PBEsol predicts that AlCo$_{3}$CuW in I4/mmm has a density of 10.75 g/cc, an average distance from each atom to its closest neighbor of 2.468 Å, an a of 3.795 Å, a lattice parameter c of 19.36 Å, a mean nearest-neighbour (NN) distance of aluminum for a coordination number of 8 of 2.452 Å and a mean nearest-neighbour (NN) distance of copper for a coordination number of 8 of 2.452 Å. HSE06 predicts that Rb$_{2}$SnTe$_{4}$Zn$_{2}$ in C2/m has a frequency of the lowest Γ-point optical mode (negative values denote imaginary frequencies) of 39.78 cm^-1.